Simulation summary

With GGA-PBEsol, we obtain for Ca2CdSO6 (space group R-3) an electron effective mass m* of 0.51 m_0.

With BLYP, we obtain for Li6PO5I (space group F-43m, No. 216) an electron effective mass m* of 0.54 m_0.

Calculations on AuGaSe2 (space group P42/m) with GGA-PBEsol yield an electron effective mass m* of 0.66 m_0.

Calculations on AlNbO4 (space group F-43m, No. 216) with GGA-PBEsol yield an electron effective mass m* of 2.30 m_0.

With GGA-PBEsol, we obtain for K2CaCdSb2 (space group P-4m2, No. 115) an electron effective mass m* of 0.11 m_0.

With r2SCAN+D3(BJ), we obtain for RaBi2O6 (space group P-31m, No. 162) an electron effective mass m* of 0.41 m_0.

With r²SCAN, we obtain for AlGa3S4 (space group C2) an electron effective mass m* of 0.34 m_0.

Calculations on Ca2TiSnO6 (space group Fm-3m, No. 225) with r²SCAN (remark: doubtful) yield an electron effective mass m* of 2.30 m_0.

Calculations on Na2CdSnTe4 (space group I-4, No. 82) with LDA yield an electron effective mass m* of 0.19 m_0.

With GGA-PBEsol, we obtain for LiZrIrSn (space group F-43m, No. 216) an electron effective mass m* of 0.53 m_0.

Calculations on cubic perovskite BaSiO3 (space group Pm-3m, No. 221) with GGA-PBEsol yield an electron effective mass m* of 0.24 m_0.

With GGA-PBEsol, we obtain for ordered MgS0.5Te0.5 (space group P3m1, No. 156) an electron effective mass m* of 0.23 m_0.

Calculations on Hf4PtS6Se4 (space group P3m1, No. 156) with r2SCAN+D3(BJ)-ATM yield an electron effective mass m* of 0.61 m_0.

With WC, we obtain for LiVCoAl (space group F-43m) (remark: doubtful: the gap is so narrow that the bands may be inverted) an electron effective mass m* of 0.52 m_0.

Calculations on LaRhF6 (space group R-3, No. 148) with GGA-PBEsol (remark: doubtful) yield an electron effective mass m* of 1.86 m_0.

Calculations on YInS2 (space group R-3m) with TM yield an electron effective mass m* of 1.03 m_0.

With v2-sregTM, we obtain for Ag2Cu2TiS4 (space group I-42m, No. 121) an electron effective mass m* of 0.93 m_0.

Calculations on Sr2SeH2 (space group P-3m1, No. 164) with r²SCAN yield an electron effective mass m* of 0.58 m_0.

With GGA-PBEsol, we obtain for LaCuSnS3 (space group Ama2) an electron effective mass m* of 1.28 m_0.

With rVV10, we obtain for Y2In2Se5S (space group Cm, No. 8) an electron effective mass m* of 0.16 m_0.

Calculations on ZnIn2HfO6 (space group R3, No. 146) with GGA-PBEsol yield an electron effective mass m* of 0.27 m_0.

With optPBE-vdW, we obtain for YScCu2Te4 (space group P2/m) (remark: doubtful: the gap is so narrow that the bands may be inverted) an electron effective mass m* of 0.35 m_0.

Calculations on SrSb2Sc2O7 (space group R32, No. 155) with r²SCAN yield an electron effective mass m* of 1.42 m_0.

Calculations on CsScCdF6 (space group P312, No. 149) with GGA-PBEsol yield an electron effective mass m* of 0.69 m_0.